DFT results

When RbLiHgF6 in P312 is calculated with HSE06, the computed E<sub>g</sub>^dir is 3.14 eV and the computed band gap in the presence of spin-orbit coupling is 2.39 eV.
We ran r2SCAN on MgBeSe<sub>2</sub> (magnesium beryllium selenide) in Cm, #8 and found that its elastic modulus c<sub>44</sub> is 30.3 GPa, its elastic modulus c<sub>55</sub> is 33.4 GPa, its elastic modulus c<sub>66</sub> is 21.5 GPa, its elastic modulus c<sub>15</sub> is 2.0 GPa, its elastic modulus c<sub>25</sub> is 7.5 GPa and its elastic modulus c<sub>35</sub> is -10.2 GPa.
We ran r2SCAN+U on the thallium mercury uranium chloride TlHg2UCl6 in Fm-3m and found that its 5f orbital population per U atom (occupied states) is 2.6, its barycentre of the filled part of the U 5f band referenced to the valence band edge E<sub>v</sub> is -1.92 eV, its 3p orbital population per Cl atom (occupied states) is 5.2 and its barycentre of the filled part of the Cl 3p band referenced to the valence band edge E<sub>v</sub> is -2.58 eV.
We ran HSE06 on MgS (magnesium sulfide) in P6<sub>3</sub>mc, #186 and found that its computed bandgap energy is 4.53 eV.
When Sr<sub>5</sub>AgGa<sub>2</sub> intermetallic in I4/mcm, #140 is calculated with r2SCAN (remark: metallic, and in good metals electrons carry most of the heat), the B/G is 2.38, the longitudinal wave velocity is 3.07 km/s, the transverse wave speed c<sub>T</sub> is 1.59 km/s, the average sound velocity is 1.78 km/s, the Debye temperature T<sub>D</sub> is 161 K and the lower limit of lattice thermal conductivity is 0.32 W/mK.
We ran r2SCAN+U+rVV10 on Fe<sub>2</sub>PtI<sub>8</sub> (iron platinum iodide) in C2/m, #12 and found that its magnetic moment per atom is 0.00 μB/atom.
We ran r2SCAN on Pd5Te2 in C2/c and found that its main component V<sub>zz</sub> of the EFG tensor at Te is 6.42 ×10²¹ V/m² and its EFG asymmetry parameter η at the Te site is 0.42.
When ordered K<sub>0.5</sub>Na<sub>0.5</sub>AlBr<sub>4</sub> in R-3, #148 is calculated with r2SCAN+rVV10 shifted to the HSE06 gap, the refractive index perpendicular to the c axis at 589 nm is 1.78 and the refractive index n<sub>c</sub> at 589 nm is 1.77.
We ran r2SCAN on Ni<sub>3</sub>PtCu intermetallic in C2/m, #12 and found that its computed band gap in the presence of spin-orbit coupling is 0.00 eV.
When Ba<sub>4</sub>N<sub>2</sub>F in R-3m, #166 is calculated with r2SCAN+rVV10, the imaginary part of the interband dielectric function at 0.5 eV is 8.0, the imaginary part of the interband dielectric function at 0.75 eV is 2.0, the imaginary part of the interband dielectric function at 1 eV is 0.77, the imaginary part of the interband dielectric function at 1.25 eV is 0.40, the imaginary part of the interband dielectric function at 1.5 eV is 0.37 and the imaginary part of the interband dielectric function at 2 eV is 3.4.
We ran r2SCAN+rVV10 on Cs<sub>3</sub>Pm<sub>2</sub>BiSe<sub>6</sub> (cesium promethium bismuth selenide) in C2/m, #12 and found that its energy separation ΔE to the next valence band is 0.05 eV.
We ran r2SCAN+rVV10 on CsAlTe<sub>3</sub> (cesium aluminum telluride) in P2<sub>1</sub>/c, #14 and found that its hole effective mass at 2° from the normal to the bc plane is 0.73 m0, its b-axis hole mass m<sub>h</sub>,b is 0.88 m0 and its m<sub>h</sub>* (2° from c) is 2.6 m0.
We ran r2SCAN on TaNb2W in P4/mmm and found that its shortest Nb–W bond length is 2.83 Å and its shortest Ta–Nb bond length is 2.83 Å.
We ran r2SCAN on HfNiGe (hafnium nickel germanide) in F-43m, #216 and found that its shortest Hf–Ni bond length is 2.52 Å and its shortest Ni–Ge bond length is 2.52 Å.
When Sr<sub>2</sub>RhPd<sub>4</sub>Sb<sub>3</sub> (strontium rhodium palladium antimonide) in P-4m2, #115 is calculated with r2SCAN, the 4d orbital population per Rh atom (occupied states) is 8.6, the band center ε_4d − E<sub>F</sub> of occupied Rh states is -1.53 eV, the 4d orbital population per Pd atom (occupied states) is 9.4, the band center ε_4d − E<sub>F</sub> of occupied Pd states is -3.26 eV, the 5s orbital population per Sb atom (occupied states) is 1.6 and the band center ε_5s − E<sub>F</sub> of occupied Sb states is -9.91 eV.
We ran r2SCAN on Cu<sub>4</sub>Zn intermetallic in I4/m, #87 and found that its volume-normalised absorption cross-section of a small spherical particle in water over 400–700 nm is 32 μm²/μm³ and its volume-normalised absorption cross-section of a small spherical particle in water over 700–1350 nm is 0.44 μm²/μm³.